Co diffusion along the Σ7(321)[-111] STGB in fcc Cu
functional: RPBE
remark: the same calculation in r2SCAN missed its lab check
segregation energy from its most stable site in bulk Cu (negative if bound): 0.00 eV

interfacial diffusion of C at the Cu(111)/α-quartz SiO2(0001) coincidence interface with O termination, matched at 4:1 surface cells, rotated by 0°, SiO2 strained by 2.8% and 2.8%
functional: PBEsol
remark: the same calculation in r2SCAN missed its lab check; an idealized interface
segregation energy from its most stable site in bulk Cu (negative if bound): -0.95 eV

interphase-boundary diffusion of Al along the coincidence-matched Cu(111)/Ru(0001) interface, matched at 13:12 surface cells, rotated by 16.1°, Ru strained by -2.7% and -2.7%
functional: r2SCAN
remark: this method missed its lab check; an idealized interface
segregation energy from its most stable site in bulk Cu (negative if bound): -0.37 eV

Mn diffusion along the coincidence interface of Cu(111) with two sheets of graphene, matched at 12:13 surface cells, rotated by 16.1°, graphene strained by -1.5% and -1.5%
functional: RPBE+D4
remark: the same calculation in r2SCAN missed its lab check; an idealized interface; its electronic state is unsure; its dispersion energy is unsure
segregation energy from its most stable site in bulk Cu (negative if bound): -0.12 eV

Zn diffusion along the coincidence interface of Cu(001) with TiN(001), matched at 13:9 surface cells, rotated by 33.7°, TiN strained by 1.5% and 1.5%
functional: r2SCAN
remark: this method missed its lab check; an idealized interface
segregation energy from its most stable site in bulk Cu (negative if bound): -0.13 eV